DFT results

crystal	symmetry	functional	volume [Å³ per atom]
Nb2Pd3S8	Pbam	r²SCAN	21
V5RbSe8	C2/m	r²SCAN	22